Calculated properties

Co3Ru3Al5Ge (Cmm2), 1 + 1 superlattice / MACE-MPA-0 (machine-learned potential) / Hill shear modulus: 111.9 GPa / aggregate Young's modulus Y (VRH): 281.9 GPa / maximum zone-centre vibrational frequency of the computational cell: 353.6 cm^-1 / VRH Poisson's ratio: 0.260 / longitudinal wave velocity of the polycrystalline aggregate: 6.778 km/s / polycrystalline shear wave velocity: 3.861 km/s
L12 Pt3Co / r2SCAN / average DOS within approximately ±0.4 eV of the Fermi level: 0.793 states/eV per atom / electron spin polarization in an energy window around E_F: -17.34 % / largest single-site spin moment (m_max): 2.289 Bohr magnetons / m_L (most magnetic element): 0.075 Bohr magnetons [measured: ordered moment = 1.64 μB (L1_2 ordered, for Co, bulk, chemically ordered, polarized neutron scattering)]
ZnSiPSb (Cc) / MACE-MPA-0 (machine-learned potential) / V/N: 23.4 Å^3/atom
Ir2TeSeF2 (P3m1), (2,2) superlattice / mTASK / calculated band-gap energy: 1.39 eV